Simulation summary

MoP in P6$_{3}$/mmc, #194, +3% uniaxial strain along [1-100], other dimensions held; PBEsol; mean nearest-neighbour distance 2.453 Å; shortest bond length from P to its first coordination sphere 2.448 Å; longest P–X distance (X = first-shell neighbor) 2.477 Å
InGa$_{2}$Al$_{3}$N$_{6}$ in P3m1, #156, -2.4% biaxial strain in the (10-10) plane, other dimensions held; PBE; mean nearest-neighbour distance 1.904 Å; shortest bond length from Ga to its first coordination sphere 1.940 Å; longest Ga–X distance (X = first-shell neighbor) 1.949 Å
Pb$_{3}$Ti$_{2}$SnO$_{9}$ in Cm, #8, -3% uniaxial strain along [001], other dimensions held; PBE; mean nearest-neighbour distance 2.015 Å; shortest bond length from Ti to its first coordination sphere 1.743 Å; longest Ti–X distance (X = first-shell neighbor) 1.749 Å
AgCu$_{2}$Sn in F$\bar{4}$3m, #216, on the lattice of AgCu2Ga; PBEsol; mean nearest-neighbour distance 2.602 Å; average Sn-site bond length (8 nearest neighbors) 2.602 Å